Within ωB97M-V//r²SCAN+rVV10, the reaction [C6H6N]H* + Ru(EtCp)2 → [C6H6N]Ru(EtCp)* + EtCpH (Ru(EtCp)2 = bis(ethylcyclopentadienyl)ruthenium) at a full inhibitor layer of aniline (bound by aniline → aniline*; 3.3 per nm²), less one molecule per cell, on non-crystalline HfO2 with an areal fluorine density of 6.7 atoms nm⁻² (1.19 nm² of surface per supercell) (remark: not checked against measurements; an unconfirmed saddle; one patch of a glass that a learned potential made; other bonds change too; the slab has a lower form) is found to have a transition-state energy (relative to the separated reactants) of 2.42 eV and an activation barrier (from the adsorbed state) of 3.65 eV.